When a sheet of ZrSeTe (P63mc) (5 layers) is calculated with mBEEF, the electron affinity (EA) is 5.1 eV.
When a sheet of TeP2O6F2 (P-3) (2 layers) is calculated with r2SCAN+D3(BJ), the electron affinity (EA) is 3.1 eV.
When the (100) surface plane of stishovite (silica) (P4₂/mnm) (film 10.5 angstroms in thickness) is calculated with DFT-LDA, the electron affinity (EA) is 4.2 eV. In experiments on SiO2 (amorphous), the electron affinity is 0.9 eV (298 K).
We ran DFT (PBEsol) on the (100) surface plane of Hg₂ZnTe₃ (I4̄m2) (film 9.0 angstroms in thickness) and found that its electron affinity (EA) is 4.1 eV.
We ran TASK on the (100) surface of CaBiO2I (I4mm) (9.9 Å film) and found that its electron affinity (EA) is 2.6 eV.
When the (001) surface plane of MgFeF₄ (C2/c) (film 7.1 angstroms in thickness) is calculated with hybrid DFT (HSE06), the electron affinity (EA) is 2.7 eV.
When the (010) surface of BaHOBr (Pnma) (10.8 Å film) is calculated with DFT-LDA, the electron affinity (EA) is 1.9 eV.
When the (010) surface plane of Sr₂ZnNBi (P2₁/m) (film 6.3 angstroms in thickness) is calculated with vdW-DF-cx (remark: doubtful), the electron affinity (EA) is 2.4 eV.
We ran DFT-LDA on a (001) film of RbNaCdO2 (about 7 Å thick (on the ordered crystal's own axes), with K for the outermost Rb) and found that its electron affinity (EA) is 2.9 eV.
When a (100) film of Rb2MgHF3 (about 10 Å thick ({100} on the underlying tetragonal axes)) is calculated with hybrid DFT (HSE06), the electron affinity (EA) is 0.7 eV.
We ran hybrid DFT (HSE06) on the (100) surface of BaMgY2O5 (Immm) (3.8 Å film) and found that its electron affinity (EA) is 1.4 eV.
We ran HISS on a sheet of ZnMoO4 and found that its electron affinity (EA) is 4.3 eV.
We ran TM on a free-standing 2D crystal of In₆Ga₂TeSe₇ (Cm) (1-layer) (remark: doubtful) and found that its electron affinity (EA) is 4.1 eV.
We ran HISS on the (010) surface of ScAgF4 (P21/c) (12.9 Å film) and found that its electron affinity (EA) is 3.2 eV.
We ran hybrid DFT (HSE06) on the (110) surface of Pb4CdS5 (I4) (19.4 Å film) and found that its electron affinity (EA) is 3.0 eV.
When the (10-10) surface of InGeBr3 (R-3) (8.4 Å film) is calculated with hybrid DFT (HSE06), the electron affinity (EA) is 3.1 eV.
We ran DFT (r2SCAN) on the (11-20) surface of LiSnBr3 (R3c) (10.8 Å film) and found that its electron affinity (EA) is 3.6 eV.
We ran MS0 on the (100) surface of RbAgInCl6 (C2) (13.8 Å film) and found that its electron affinity (EA) is 6.2 eV.
When the (100) surface plane of cobalt phosphoselenide (CoPSe) (Pca2₁) (film 11.0 angstroms in thickness) is calculated with HISS, the electron affinity (EA) is 4.5 eV.
We ran DFT (r2SCAN) on the (110) surface of NaPbIrH6 (F-43m) (5.2 Å film) and found that its electron affinity (EA) is 2.5 eV.
When a sheet of HfSn2S2Se4 (C2/m) (1 layer) is calculated with rev-vdW-DF2, the electron affinity (EA) is 5.7 eV.
We ran HISS on the (100) surface plane of BaH₂TeO₂F₄ (Pmn2₁) (film 8.2 angstroms in thickness) and found that its electron affinity (EA) is 1.4 eV.
When the (001) surface plane of CsHS₂O₇ (P1̄) (film 8.6 angstroms in thickness) is calculated with hybrid DFT (HSE06), the electron affinity (EA) is 1.2 eV.
We ran DFT-LDA on the (100) surface plane of KPdH (Cmcm) (film 8.2 angstroms in thickness) and found that its electron affinity (EA) is 3.1 eV.
We ran WC on a sheet of Mo2SeS3 (remark: doubtful) and found that its electron affinity (EA) is 4.3 eV.
We ran hybrid DFT (HSE06) on the (100) surface of Fr2AgAuCl6 (I4/mmm) (7.2 Å film) and found that its electron affinity (EA) is 4.6 eV.
We ran GAM on a free-standing 2D crystal of copper germanate (CuGeO₃) and found that its electron affinity (EA) is 6.1 eV.
We ran DFT (PBEsol) on the (010) surface plane of LiTlZnSe₂ (C2/m) (film 6.2 angstroms in thickness) and found that its electron affinity (EA) is 3.4 eV.
When the (100) surface of Mg2CdS2Se (Cmc21) (12.3 Å film) is calculated with hybrid DFT (HSE06), the electron affinity (EA) is 3.2 eV.
We ran HISS on a germanium substitutional on gallium (Ge_Ga) in a sheet of GaSF (substituted fraction x = 1/12) and found that its electron affinity (EA) is 5.5 eV.
We ran N12 on the (100) surface plane of InGa₄As₄Sb (Imm2) (film 6.2 angstroms in thickness) and found that its electron affinity (EA) is 4.3 eV.
When a free-standing 2D crystal of chromium triiodide (CrI₃) (R3̄) (2-layer slab) is calculated with MVS, the electron affinity (EA) is 5.3 eV.